hexagonal CoZr2As2 in P63/mmc, hexagonal by DFT (PBEsol) -> enthalpy of formation -1.02 eV atom⁻¹
CaAu4In2 in I4/mmm, -2% biaxial strain in the (100) plane by DFT (r2SCAN) -> calculated electronic band gap 0.00 eV
trigonal AlIn2P2As in P3m1, trigonal by DFT (PBEsol) -> absorption edge at α = 10 μm⁻¹ 2.051 eV, spectral reflectance at 589 nm 37.94 %, n(589 nm) 4.129, extinction coefficient at 589 nm 0.555, n(193 nm) 1.092, extinction coefficient at 193 nm 2.528
monoclinic VHfS3Se in Pm, monoclinic by DFT (LDA) -> DOS within ~0.2 eV of E_F 0.549 states/eV per atom, spin polarization near E_F 78.88 %, largest atomic spin magnetic moment 0.967 μ_B
tetragonal ZnPt4Ru in P4/mmm, tetragonal by SOGGA11 -> DOS within ~0.2 eV of E_F 0.859 states/eV per atom
HfIr in P4/mmm by DFT (r2SCAN) -> bulk modulus K 224 GPa
Rh2CoBi in I4/mmm, spins 120° spiral by DFT (LDA) -> DOS within ~0.4 eV of E_F 1.118 states/eV per atom, largest atomic spin magnetic moment 1.480 μ_B, total energy relative to the calculation initialised with parallel magnetic moments 64.18 meV per Co atom
Sc2RuPd in Fm-3m by RPA@r²SCAN -> enthalpy of formation -0.79 eV atom⁻¹